## InGa3N4 [Pmn21], Sn substituting for Ga (site 3 of 3), 8.33% Sn
DFT (PBEsol) results
a-axis lattice constant: 3.285 Å
length of lattice vector b: 11.46 Å
lattice constant c: 5.373 Å
average distance from the dopant site to its 4 nearest neighbors: 2.079 Å
volume change per atom: 2.800 %

## TaNb [Cmmm]
DFT (PBEsol) results
a-axis lattice constant: 3.272 Å
length of lattice vector b: 4.647 Å
lattice constant c: 4.629 Å
crystallographic density Dx: 12.92 g/cc
nearest-neighbor distance averaged over all atoms: 2.834 Å
min. internuclear distance: 2.834 Å

## orthorhombic W3MoS8 [Pmm2], Sb incorporated on the S sublattice (site 1 of 4), substitution level 1/16
PBE+D3(BJ) results
a-axis lattice constant: 3.163 Å
length of lattice vector b: 12.32 Å
lattice constant c: 5.478 Å
average distance from the dopant site to its 3 nearest neighbors: 2.768 Å
volume change per atom: 2.368 %

## rock-salt SnS [Fm-3m]
DFT (PBEsol) results
a-axis lattice constant: 5.728 Å
crystallographic density Dx: 5.328 g/cc
nearest-neighbor distance averaged over all atoms: 2.864 Å
average bond length from Sn to its 6 closest atoms: 2.864 Å
measured: a = 5.8 Å (NaCl type, 298 K); SnS (Pnma): density = 5.08 g/cm³ (288 to 298 K)